Calculated properties

At the HSE06 hybrid DFT level, AgSn2Sb in R-3m (remark: doubtful: it includes the strain energy of another functional's geometry) shows a formation energy of 0.14 eV atom⁻¹.
At the r2SCAN meta-GGA level, ZnPbAsSb in Cc, #9 shows a formation energy of -0.07 eV atom⁻¹.
At the DFT (PBEsol) level, Sc2HfPd in P4/mmm, #123 shows a formation energy of -0.41 eV atom⁻¹.
According to DFT-LDA, Sn2S3Te in C2/m has a formation energy of -0.35 eV atom⁻¹.
According to PET-OMAD-S (machine-learned potential), ordered Cu2HgSi0.5Ge0.5S4 in Pm, #6 has a formation energy of -0.39 eV atom⁻¹.
At the DFT-LDA level, KO8 in F222, #22 shows a formation energy of -0.63 eV atom⁻¹.
At the DFT (PBEsol) level, Ti2Ir3Ga in P4/mmm, #123 shows a formation energy of -0.70 eV atom⁻¹.
At the optB88-vdW level, Hf6VMoSi4 in C2/m, #12 (remark: doubtful: it includes the strain energy of another functional's geometry) shows a formation energy of -0.41 eV atom⁻¹.
At the DFT (PBEsol) level, BaZnBiH in P3m1, #156 shows a formation energy of -0.61 eV atom⁻¹.
According to HSE06 hybrid DFT, Mg7Se3Te4 in R3m, #160 has a formation energy of -1.18 eV atom⁻¹.
At the DFT-LDA level, CoRh2Au in I-4m2, #119 (remark: doubtful: it includes the strain energy of another functional's geometry) shows a formation energy of 0.28 eV atom⁻¹.
According to PBEsol+SOC, Pb2GeTe2F2 in P-4m2 has a formation energy of -0.93 eV atom⁻¹.
According to HSE06 hybrid DFT, TiNb2CN2 in I4mm, #107 (remark: doubtful: it includes the strain energy of another functional's geometry) has a formation energy of -1.18 eV atom⁻¹.
At the MS2 level, AgAlSeS in I2_12_12_1, #24 shows a formation energy of -0.72 eV atom⁻¹.
At the r2SCAN meta-GGA level, Rb6ICl5 in P-62m, #189 shows a formation energy of -2.13 eV atom⁻¹.
At the vdW-DF-C09 level, Hf2SnS4TeSe in Cm, #8 (remark: doubtful: it includes the strain energy of another functional's geometry) shows a formation energy of -1.19 eV atom⁻¹.